First-principles data

Within PBEsol, Mn3Ag3O4 in R-3m (remark: not the ground state) is found to have a formation energy of -0.33 eV atom⁻¹.

Within LDA, SrOsRuO6 in P312 is found to have a formation energy of -1.80 eV atom⁻¹.